DFT results

According to hybrid DFT (HSE06), argutite (germanium(IV) oxide) (strained +1.5% in shear between [001] and [110]) has a computed smallest direct gap of 3.819 eV, a strain energy Es of 1.030 meV atom⁻¹ and a shear stress σs of 2.373 GPa. In the lab, unstrained GeO2 (rutile, P42/mnm) shows an optical gap of 5.35 eV (direct-allowed transition).

According to hybrid DFT (HSE06), Al₆PAs₅ (P-4m2) has a computed smallest direct gap of 2.117 eV.

According to evGW0@r2SCAN, BeCd₃SeTe₃ (Pmm2) has a computed smallest direct gap of 1.918 eV.

At the HSE06+D3 level, Pb₂MgI₆ (P-31m) shows a computed smallest direct gap of 3.241 eV.